Calculated properties

When NaCl-type lanthanum antimonide is calculated with r2SCAN, the average DOS within approximately ±0.4 eV of the Fermi level is 0.112 states/eV per atom.
When Al_Ga (site 1 of 2) in CGa4N3Ti8 (P-3m1) (25% Al-doped) is calculated with r2SCAN, the average DOS within approximately ±0.4 eV of the Fermi level is 0.406 states/eV per atom.
When IrMo3PtRu (Amm2) is calculated with PBEsol, the average DOS within approximately ±0.4 eV of the Fermi level is 0.808 states/eV per atom.
We ran r2SCAN on LaPt4Ag (F-43m) and found that its average DOS within approximately ±0.4 eV of the Fermi level is 0.559 states/eV per atom.
We ran rVV10 on Se_Pt in PtTe (R-3m) (site fraction 1/14) and found that its average DOS within approximately ±0.4 eV of the Fermi level is 0.519 states/eV per atom.
When MnPd2Pt2Zn3 (Pmmm) is calculated with r2SCAN+rVV10, the average DOS within approximately ±0.4 eV of the Fermi level is 0.226 states/eV per atom, the spin polarisation in the vicinity of the Fermi level is -10.21 %, the largest single-site spin moment (m_max) is 4.206 Bohr magnetons and the enthalpy of mixing ΔH_mix from the Pmmm end members MnPd4Zn3 and MnPt4Zn3 is -4.273 meV per atom.
When P_S (next to 1 Cu and 3 Ti) in CoCu2S8Ti3 (R-3m) (site fraction 1/16) is calculated with PBEsol, the average DOS within approximately ±0.4 eV of the Fermi level is 0.426 states/eV per atom, the total magnetization of the cell is 0.000 Bohr magnetons and the largest single-site spin moment (m_max) is 0.000 Bohr magnetons.
When V substituting for Nb in NbCrN (P4/nmm) (12.5% V) is calculated with r2SCAN, the average DOS within approximately ±0.4 eV of the Fermi level is 0.387 states/eV per atom.
We ran r2SCAN+SOC on neutral V_In (12-fold site) in In3MoZr4 (P4/mmm) (32-atom supercell) and found that its average DOS within approximately ±0.4 eV of the Fermi level is 0.601 states/eV per atom.
When Y2AgNi3Ge4 (C222) is calculated with HISS, the average DOS within approximately ±0.4 eV of the Fermi level is 0.301 states/eV per atom.
We ran BLYP on N_C (site 7 of 8) in C8Si7Ta (R3m) (12.5% N-doped) and found that its average DOS within approximately ±0.4 eV of the Fermi level is 0.112 states/eV per atom.
When a neutral Sn vacancy (site 5 of 5) in Sn5Ge4Si (Cm) (30-atom cell) is calculated with PBEsol, the average DOS within approximately ±0.4 eV of the Fermi level is 0.316 states/eV per atom.
When neutral Y_i in CoRu3Si4Y2 (P-4m2) (30-atom supercell) is calculated with BEEF-vdW, the average DOS within approximately ±0.4 eV of the Fermi level is 0.476 states/eV per atom.
When a neutral Te vacancy (site 4 of 4) in Hf2NbSe2Te4 (P3m1) (36-atom cell) is calculated with HSE06+D3(BJ), the average DOS within approximately ±0.4 eV of the Fermi level is 0.344 states/eV per atom.
We ran r2SCAN+rVV10 on Pt substituting for Ni (12-fold site) in Ni4GeSi (P4mm) (1 in 16) and found that its average DOS within approximately ±0.4 eV of the Fermi level is 0.296 states/eV per atom.
We ran HSE06 on a neutral C interstitial in Ti3Ta3C4Si2 (P-3m1) (48-atom cell) and found that its average DOS within approximately ±0.4 eV of the Fermi level is 0.260 states/eV per atom.
We ran rVV10 on a neutral Sc vacancy in MgSc2Br6 (C2/m) (27-atom cell) and found that its average DOS within approximately ±0.4 eV of the Fermi level is 0.471 states/eV per atom.
We ran revTPSS on Ba2CuHgO4 (P4/mmm) and found that its average DOS within approximately ±0.4 eV of the Fermi level is 0.102 states/eV per atom.
When neutral B_i in B2Ba2Pt7Sr (C2/m) (36-atom supercell) is calculated with HSE06, the average DOS within approximately ±0.4 eV of the Fermi level is 0.228 states/eV per atom.
When neutral Se_S in PtSSe (P-3m1) (24-atom supercell) is calculated with r2SCAN+D3(BJ), the average DOS within approximately ±0.4 eV of the Fermi level is 0.123 states/eV per atom.
We ran LDA on a neutral Ga-on-Y antisite (next to 1 Ga, 12 Ni and 3 Y) in Y3Ni8Ga (Cm) (36-atom cell) and found that its average DOS within approximately ±0.4 eV of the Fermi level is 0.813 states/eV per atom.
We ran optB88-vdW on MnNi4Y (F-43m) and found that its average DOS within approximately ±0.4 eV of the Fermi level is 0.858 states/eV per atom, its spin polarisation in the vicinity of the Fermi level is -34.09 % and its largest single-site spin moment (m_max) is 3.987 Bohr magnetons.
We ran HSEsol on neutral Ti_Ru (next to 6 Ru, 4 Sc and 4 Ti) in Ru3ScTi2 (P4/mmm) (54-atom supercell) and found that its average DOS within approximately ±0.4 eV of the Fermi level is 0.303 states/eV per atom.
We ran HSE06 on Te_As (4-fold site) in AgAs3Ca2Cu4 (C222) (site fraction 1/9) and found that its average DOS within approximately ±0.4 eV of the Fermi level is 0.213 states/eV per atom.
When Cd substituting for Mn in V3CrMn (C2/c) (1 in 6) is calculated with r2SCAN, the average DOS within approximately ±0.4 eV of the Fermi level is 0.710 states/eV per atom.
We ran PBEsol on neutral V_Au in AuGa3Sc2 (P3m1) (36-atom supercell) and found that its average DOS within approximately ±0.4 eV of the Fermi level is 0.453 states/eV per atom.
When A15 SnTa3 is calculated with SCAN+rVV10, the average DOS within approximately ±0.4 eV of the Fermi level is 0.930 states/eV per atom.
We ran r2SCAN+rVV10 on Pb_In (site 2 of 3) in Cu6In6La (C2/m) (site fraction 1/12) and found that its average DOS within approximately ±0.4 eV of the Fermi level is 0.271 states/eV per atom.
We ran PBEsol on NiAs-type aluminium phosphide(11-20) surface (P63/mmc) (thickness t = 5.4 Å) and found that its average DOS within approximately ±0.4 eV of the Fermi level is 0.353 states/eV per atom.
We ran r2SCAN on neutral H_i in Hf5N6Nb (P-6m2) (48-atom supercell) and found that its average DOS within approximately ±0.4 eV of the Fermi level is 0.229 states/eV per atom.
When neutral V_Ni in NbNiTa (Fmmm) (36-atom supercell) is calculated with HSE06, the average DOS within approximately ±0.4 eV of the Fermi level is 0.735 states/eV per atom.
We ran HSE06 on Sb_Sn (10-fold site) in Au3In3PdSn2 (P3m1) (site fraction 1/8) and found that its average DOS within approximately ±0.4 eV of the Fermi level is 0.312 states/eV per atom.